Computed values

Calculations on a complex of O at the P position and O at the P position (OP–OP) in zinc-blende indium(III) phosphide (charge +1, spin 1/2, about Cs symmetry, nucleus: P with 4 In at 2.55 to 2.58 Å, 6.14 Å from the atom with the most spin) with HSE (remark: this charge is never the stable one; the isotropic part lacks core polarization) yield an isotropic ³¹P hyperfine coupling constant of 5.37 MHz and an axial hyperfine parameter b of phosphorus-31 (with A∥ = a + 2b) of 3.26 MHz.

With DD-PBE0 on HSE06 geometries, we obtain for a complex of a F interstitial defect and P at the Si position (Fᵢ–P_Si) in 4H-carborundum (4H polytype, charge +1, spin 1/2, on the quasi-cubic site of Si, about C1 symmetry, nucleus: P with 4 C at 1.77 to 1.84 Å, part of the defect, 1.77 Å from the atom with the most spin) (remark: this charge is never the stable one; the isotropic part lacks core polarization) an isotropic ³¹P hyperfine coupling constant of -17.2 MHz and an axial hyperfine parameter b of phosphorus-31 (with A∥ = a + 2b) of -2.89 MHz.

With r²SCAN on HSE06 geometries, we obtain for a complex of Si at the Ga position and Si at the Ga position (SiGa–SiGa) in 3C-gallium(III) phosphide (charge +1, spin 1/2, about C2v symmetry, nucleus: P with 4 Ga at 2.34 to 2.36 Å, 5.9 Å from the atom with the most spin, mean of 2 alike) (remark: the isotropic part lacks core polarization) an isotropic ³¹P hyperfine coupling constant of 93.8 MHz and an axial hyperfine parameter b of phosphorus-31 (with A∥ = a + 2b) of 4.15 MHz.

With r²SCAN on HSE06 geometries, we obtain for a complex of P at the Si position and P at the Si position (PSi–PSi) in hafnon (hafnium orthosilicate) (charge +1, spin 1/2, about C1 symmetry, nucleus: P with 4 O at 1.60 to 1.68 Å, part of the defect and with the most spin) (remark: this charge is never the stable one; the isotropic part lacks core polarization) an isotropic ³¹P hyperfine coupling constant of 2948 MHz and an axial hyperfine parameter b of phosphorus-31 (with A∥ = a + 2b) of 128 MHz.

With DD-PBE0 on HSE06 geometries, we obtain for P on Ge's site next to a vacancy of Ge in diamond-cubic Ge in Fd-3m (at the measured lattice, charge 0, spin 1/2, about Cs symmetry, nucleus: P with 3 Ge at 2.38 Å, part of the defect, 3.75 Å from the atom with the most spin) (remark: probably depends on the cell's size; sensitive to the k-mesh; rough, as it's sensitive to the k-mesh; the isotropic part lacks core polarization) an isotropic ³¹P hyperfine coupling constant of 1.26 MHz and an axial hyperfine parameter b of phosphorus-31 (with A∥ = a + 2b) of 0.03 MHz.